DFT results

| Formula | Space group | Case | Functional | Remark | Result |
|---|---|---|---|---|---|
| Mn2TaHf | P4/mmm | Zr(Hf) defect, substituted fraction x = 1/8 | PBEsol+DMFT | - | largest long-lived d-shell local moment in the paramagnetic state 0.294 μB; maximum instantaneous local moment of a d shell 1.853 μB |
| rhombohedral FeBiO3 | - | Ag(Bi) defect, substituted fraction x = 1/6 | HSE | doubtful: it includes the strain energy of another functional's geometry | substitution energy E_sub 5.02 eV |
| FeCr4Nb5 | P4/mmm | - | HSE03 | - | calculated bandgap 0.00 eV |
| CdCuAgSiTe4 | I-4 | - | r²SCAN | - | lattice parameter a 6.262 angstrom; unit-cell parameter c 12.11 angstrom |